{"formula": "a-InGaZnO4 model prepared by cooling at 270 K/ps", "case": "O atom (neighbours Ga at 1.86 Å (which has 4 O), In at 2.13 Å (4 O), In at 2.14 Å (5 O); 2.62 Å from the defect) at an O vacancy (charge +1; the missing O was bonded to 2 In, 1 Ga and 1 Zn; nearest metals Ga at 1.9 Å, Zn at 2.0 Å, In at 2.2 Å, In at 2.3 Å and In at 3.7 Å)", "xc": "LAK on r2SCAN geometries", "remark": "not checked against measurements; a learned potential made the glass; it may ionize in a larger cell; this form is never the stable one in HSE06", "oxygen-17 isotropic hyperfine coupling (HFC) [MHz]": -123, "smallest-magnitude principal value of the ¹⁷O hyperfine tensor [MHz]": -118, "¹⁷O hyperfine tensor eigenvalue of second-largest magnitude [MHz]": -119, "¹⁷O hyperfine principal value (largest in magnitude) [MHz]": -133}